{"formula": "La2Sc4Sb2S", "sg": "Cm", "xc": "DFT-r2SCAN", "mean Sb-site bond distance (CN = 8) [Å]": 3.097}